Relaxed structures from a DFT study of these cases:
- the sublimation Zr2(C6H18N4Si)2(NMe2)4(s) → Zr2(C6H18N4Si)2(NMe2)4(g) (C6H18N4Si has SMILES CN(C)[Si]([N-2])(N(C)C)N(C)C); molecular crystal
- the sublimation 1/2 Zr2(C6H18N4Si)2(NMe2)4(s) → ZrC10H30N6Si(g) (C6H18N4Si has SMILES CN(C)[Si]([N-2])(N(C)C)N(C)C); molecular crystal
- gaseous Zr2(C6H18N4Si)2(NMe2)4 in the saturated vapor over solid Zr2(C6H18N4Si)2(NMe2)4 (C6H18N4Si has SMILES CN(C)[Si]([N-2])(N(C)C)N(C)C); molecular crystal
- gaseous ZrC10H30N6Si in the saturated vapor over solid Zr2(C6H18N4Si)2(NMe2)4 (C6H18N4Si has SMILES CN(C)[Si]([N-2])(N(C)C)N(C)C); molecular crystal
- gaseous Zr2(C6H18N4Si)2(NMe2)4 (C6H18N4Si has SMILES CN(C)[Si]([N-2])(N(C)C)N(C)C)
- gaseous ZrC10H30N6Si, the monomer of Zr2(C6H18N4Si)2(NMe2)4 (C6H18N4Si has SMILES CN(C)[Si]([N-2])(N(C)C)N(C)C)

They can include metastable forms, forms that only their symmetry keeps from distorting, and reference structures, such as a clean host or a free molecule. Many lattices were held, and may come from another functional.

A free molecule (10 C, 30 H, 6 N, 1 Si and 1 Zr atoms), relaxed in rev-vdW-DF2:
48
pbc="F F F"
H -2.391 1.367 0.861
H -0.84 2.21 0.572
H -1.259 1.651 2.217
H -1.09 -0.765 2.762
H -0.879 -1.931 1.426
H -2.374 -0.966 1.533
H 2.428 2.364 3.253
H 1.023 1.267 3.304
H 0.813 2.969 2.798
H 1.666 3.65 0.522
H 2.444 2.383 -0.483
H 3.298 3.056 0.941
H -0.763 3.057 -3.494
H 0.098 2.732 -1.963
H -1.537 3.465 -1.939
H -3.487 2.036 -2.597
H -3.19 0.328 -3.027
H -2.667 1.628 -4.128
H -0.355 -4.174 -1.341
H 0.931 -3.071 -1.927
H -0.214 -3.813 -3.081
H 2.644 -2.94 0.942
H 0.987 -2.562 0.426
H 1.298 -3.085 2.11
H 2.63 -1.366 3.62
H 3.164 0.129 2.794
H 3.856 -1.443 2.325
H -2.566 -2.967 -3.156
H -3.054 -1.713 -1.984
H -2.725 -3.371 -1.423
N 1.296 0.062 -0.987
N -0.669 0.108 0.855
N 1.724 1.696 1.361
N -1.471 1.382 -2.381
N -0.997 -2.221 -1.908
C -1.323 1.403 1.141
C -1.28 -0.944 1.686
C 1.486 2.089 2.736
C 2.311 2.745 0.546
C -0.891 2.716 -2.445
C -2.754 1.34 -3.059
C -0.119 -3.368 -2.069
C 1.689 -2.479 1.267
C 2.926 -0.931 2.643
N 1.881 -1.09 1.647
C -2.387 -2.583 -2.13
Si 1.228 0.191 0.685
Zr -0.54 -0.24 -1.451
